- H-elimination step cyclo[C(CC)CHCHCHCHCH]* → cyclo[C(CC)CCHCHCHCH]* + H* on an Mo(111) slab: harmonic transition-state theory on r2SCAN+rVV10//rev-vdW-DF2 (remark: the same calculation in rev-vdW-DF2 missed its lab check on barriers; a lower minimum than the products' lies just after the saddle) log10 of the reverse rate coefficient in s⁻¹ per surface site at 300 °C, for unit coverages of the reacting species 3.7
- reaction Mo(CH3C(CH2)(CH3)N)* → Mo* + CH3C(CH2)(CH3)N* on Si-terminated tetragonal MoSi2(112): harmonic transition-state theory on rev-vdW-DF2 (remark: this method missed its lab check on barriers; the surface itself rearranges; no saddle, and the path may rise further) log10 of the reverse rate coefficient in s⁻¹ per surface site at 300 °C, for unit coverages of the reacting species 4.9
- reaction AlCpI2* → AlCpI* + I* on Al-terminated θ-CuAl2(001): harmonic transition-state theory on rev-vdW-DF2 (remark: this method missed its lab check on barriers) log10 of the reverse rate coefficient in s⁻¹ per surface site at 300 °C, for unit coverages of the reacting species 11.8, log10 of the reactive sticking coefficient at 300 °C 0.0
- AlH(hfac)* → AlH* + hfac* on the Ir(111) surface, hfac: hexafluoroacetylacetonate: harmonic transition-state theory on optB88-vdW//rev-vdW-DF2 (remark: the same calculation in rev-vdW-DF2 missed its lab check on barriers) log10 of the reverse rate coefficient in s⁻¹ per surface site at 300 °C, for unit coverages of the reacting species 11.1
- elementary step NH3* → NH2* + H* on NH-covered Ru(0001) with 5.9 preadsorbed NH per nm², surface cell area 1.02 nm²: harmonic transition-state theory on rev-vdW-DF2 (remark: this method missed its lab check on clean surfaces' barriers; the layer rearranges into a lower form than its reference) log10 of the reverse rate coefficient in s⁻¹ per surface site at 300 °C, for unit coverages of the reacting species 2.5
- AlH2F* ⟶ AlH2* + F* at the Al-terminated (110) facet of γ-phase TiAl: harmonic transition-state theory on RPBE//rev-vdW-DF2 log10 of the reverse rate coefficient in s⁻¹ per surface site at 300 °C, for unit coverages of the reacting species 12.4, log10 of the reactive sticking coefficient at 300 °C 0.0
- SiHCH3(ads) → CH3(ads) + SiH(ads) on TaSi2(10-12) with Si termination: harmonic transition-state theory on optB88-vdW//rev-vdW-DF2 (remark: the same calculation in rev-vdW-DF2 missed its lab check on barriers) log10 of the reverse rate coefficient in s⁻¹ per surface site at 300 °C, for unit coverages of the reacting species 2.7
- the reaction cyclo[CH2CH2CH2CHCHCH]* → chd* + H* on Si-terminated C49-TiSi2(021) (axes a < c < b), chd: 1,3-cyclohexadiene: harmonic transition-state theory on optB88-vdW//rev-vdW-DF2 (remark: the same calculation in rev-vdW-DF2 missed its lab check on barriers) log10 of the reverse rate coefficient in s⁻¹ per surface site at 300 °C, for unit coverages of the reacting species 5.3
- the reaction SiO* → O* + Si* on Ru/Si-terminated CsCl-type RuSi(110): harmonic transition-state theory on rev-vdW-DF2 (remark: this method missed its lab check on barriers) log10 of the reverse rate coefficient in s⁻¹ per surface site at 300 °C, for unit coverages of the reacting species 8.9, log10 of the reactive sticking coefficient at 300 °C 0.0
- the reaction IrCl3* + Si* → IrCl2* + SiCl* on Si-terminated IrSi(011) (axes b < a < c): harmonic transition-state theory on optB88-vdW//rev-vdW-DF2 (remark: the same calculation in rev-vdW-DF2 missed its lab check on barriers; the surface itself rearranges; a lower path, on which other bonds change too, may exist; the path may not begin at the reactant's pose) log10 of the reverse rate coefficient in s⁻¹ per surface site at 300 °C, for unit coverages of the reacting species 4.5
- H2* → 2 H* on Cp-precovered Rh(111) (2.5 Cp/nm²), surface cell area 1.57 nm²: harmonic transition-state theory on RPBE//rev-vdW-DF2 log10 of the reverse rate coefficient in s⁻¹ per surface site at 300 °C, for unit coverages of the reacting species 7.9, log10 of the reactive sticking probability at 300 °C, assuming no blocking by the layer -2.7
- *Al(CH3CH(CH2)CH3)2 + *RhCl(CO)2 → *Al(CH3CH(CH2)CH3)2Cl + *Rh(CO)2 step over the Al–Rh-terminated RhAl (110) facet: harmonic transition-state theory on r2SCAN+rVV10//rev-vdW-DF2 (remark: the same calculation in rev-vdW-DF2 missed its lab check on barriers; an adsorbate has partly split) log10 of the reverse rate coefficient in s⁻¹ per surface site at 300 °C, for unit coverages of the reacting species 2.1
- Langmuir–Hinshelwood step NbI* + H* → Nb* + HI* on Si-terminated NbSi2(10-12): harmonic transition-state theory on optB88-vdW//rev-vdW-DF2 (remark: the same calculation in rev-vdW-DF2 missed its lab check on barriers; the surface itself rearranges) log10 of the reverse rate coefficient in s⁻¹ per surface site at 300 °C, for unit coverages of the reacting species 12.0
- AlI3(a) → AlI2(a) + I(a) on CoAl(110)-Al/Co: harmonic transition-state theory on r2SCAN+rVV10//rev-vdW-DF2 (remark: the same calculation in rev-vdW-DF2 missed its lab check on barriers; a bond is so stretched that an adsorbate may be little more than its pieces; it probably has a faster way to split; the slab's lower magnetic state isn't used) log10 of the reverse rate coefficient in s⁻¹ per surface site at 300 °C, for unit coverages of the reacting species 5.3
- AlH(CH3)2F + TiF3 → Al(CH3)2F + TiHF3 reaction with all species adsorbed on Al-terminated Al3Ti(110): harmonic transition-state theory on r2SCAN+rVV10//rev-vdW-DF2 (remark: the same calculation in rev-vdW-DF2 missed its lab check on barriers) log10 of the reverse rate coefficient in s⁻¹ per surface site at 300 °C, for unit coverages of the reacting species 5.1
- reaction SiH4* → SiH3* + H* on Si-terminated CoSi2(111) precovered with 3.6 CO per nm², surface cell area 1.12 nm²: harmonic transition-state theory on RPBE//rev-vdW-DF2 log10 of the reverse rate coefficient in s⁻¹ per surface site at 300 °C, for unit coverages of the reacting species 5.0, log10 of the reactive sticking probability at 300 °C, assuming no blocking by the layer -10.1
- reaction HiPr-amd* → iPr-amd* + H* on Co(0001), HiPr-amd: N,N'-diisopropylacetamidine, iPr-amd: N,N'-diisopropylacetamidinate: harmonic transition-state theory on RPBE//rev-vdW-DF2 log10 of the reverse rate coefficient in s⁻¹ per surface site at 300 °C, for unit coverages of the reacting species 2.7, log10 of the reactive sticking coefficient at 300 °C -20.2
- the reaction Ti(CH3)2* + H* → Ti(CH3)* + CH4* on Si-terminated TiSi(210) (axes b < c < a): harmonic transition-state theory on r2SCAN+rVV10//rev-vdW-DF2 (remark: the same calculation in rev-vdW-DF2 missed its lab check on barriers; the saddle is only one stage's, and another may be higher; DFT didn't follow the whole path) log10 of the reverse rate coefficient in s⁻¹ per surface site at 300 °C, for unit coverages of the reacting species 9.1
- reaction Mo(N(CH3)2)3(NH3)* → Mo(N(CH3)2)3* + NH3* on Mo/N-terminated β-Mo2N(001): harmonic transition-state theory on r2SCAN+rVV10//rev-vdW-DF2 (remark: the same calculation in rev-vdW-DF2 missed its lab check on barriers; the program warned about an electronic state) log10 of the reverse rate coefficient in s⁻¹ per surface site at 300 °C, for unit coverages of the reacting species -3.5
- Langmuir–Hinshelwood step Al(N(CH3)2)2* + TaCl5* → Al(N(CH3)2)2Cl* + TaCl4* on the Al-terminated Al3Ta(110) slab: harmonic transition-state theory on rev-vdW-DF2 (remark: this method missed its lab check on barriers; the program warned about an electronic state) log10 of the reverse rate coefficient in s⁻¹ per surface site at 300 °C, for unit coverages of the reacting species -1.2
- dissociation of adsorbed Al(CH3)Br into adsorbed Al(CH3) and Br on W(110): harmonic transition-state theory on r2SCAN+rVV10//rev-vdW-DF2 (remark: the same calculation in rev-vdW-DF2 missed its lab check on barriers) log10 of the reverse rate coefficient in s⁻¹ per surface site at 300 °C, for unit coverages of the reacting species 8.6
- the reaction W(CH2)* → W* + CH2* on Si-terminated tetragonal WSi2(112): harmonic transition-state theory on RPBE//rev-vdW-DF2 (remark: the surface itself rearranges) log10 of the reverse rate coefficient in s⁻¹ per surface site at 300 °C, for unit coverages of the reacting species 5.9
- dissociation of adsorbed SiH3N(CH3)2 into adsorbed N(CH3)2 and SiH3 on Si-terminated ZrSi2(021) (lattice parameters c < a < b): harmonic transition-state theory on RPBE//rev-vdW-DF2 (remark: the path may rise further; only an estimate, as no saddle converged) log10 of the reverse rate coefficient in s⁻¹ per surface site at 300 °C, for unit coverages of the reacting species 0.0, log10 of the reactive sticking coefficient at 300 °C -9.3
- dissociation of adsorbed SiH(CH3)2 into adsorbed Si(CH3)2 and H on Ni(111): harmonic transition-state theory on rev-vdW-DF2 (remark: this method missed its lab check on barriers) log10 of the reverse rate coefficient in s⁻¹ per surface site at 300 °C, for unit coverages of the reacting species 11.0
- reaction Ni(iPr-amd)2* → Ni(iPr-amd)* + iPr-amd* on Ni-terminated δ-Ni2Si(100) (axes b < a < c), iPr-amd: N,N'-diisopropylacetamidinate: harmonic transition-state theory on RPBE//rev-vdW-DF2 (remark: DFT didn't follow the whole path) log10 of the reverse rate coefficient in s⁻¹ per surface site at 300 °C, for unit coverages of the reacting species -5.5, log10 of the reactive sticking coefficient at 300 °C -13.1
- PtSi(011) surface reaction SiH3OC(CH3)(CHC(CH3)(O)) → SiH2OC(CH3)(CHC(CH3)(O)) + H (all species adsorbed, Si termination, axes b < a < c): harmonic transition-state theory on RPBE//rev-vdW-DF2 log10 of the reverse rate coefficient in s⁻¹ per surface site at 300 °C, for unit coverages of the reacting species 3.0, log10 of the reactive sticking coefficient at 300 °C -1.5
- reaction Al(dmap)(CH3)2* → Al(CH3)2* + dmap* on Al/Ni-terminated NiAl(110), dmap: 1-dimethylamino-2-propoxide: harmonic transition-state theory on RPBE//rev-vdW-DF2 (remark: DFT didn't follow the whole path) log10 of the reverse rate coefficient in s⁻¹ per surface site at 300 °C, for unit coverages of the reacting species 6.1, log10 of the reactive sticking coefficient at 300 °C -16.1
- SiClF3(a) → SiF3(a) + Cl(a) on NiSi(111)-Ni/Si: harmonic transition-state theory on RPBE//rev-vdW-DF2 log10 of the reverse rate coefficient in s⁻¹ per surface site at 300 °C, for unit coverages of the reacting species -3.7, log10 of the reactive sticking coefficient at 300 °C -11.2